Calculated properties

With r²SCAN+rVV10, we obtain for C6H5NO5S [No. 2] a single-crystal elastic constant C45 of 2.4 GPa, a single-crystal elastic constant C46 of 5.1 GPa and a single-crystal elastic constant C56 of 2.5 GPa.
Calculations on Bi2 Ca1 Rh1 [No. 129] with r²SCAN+rVV10 yield an imaginary part of the interband dielectric function at 0.5 eV of 34, an imaginary part of the interband dielectric function at 0.75 eV of 25, an imaginary part of the interband dielectric function at 1 eV of 46, an imaginary part of the interband dielectric function at 1.25 eV of 22, an imaginary part of the interband dielectric function at 1.5 eV of 15 and an imaginary part of the interband dielectric function at 2 eV of 15.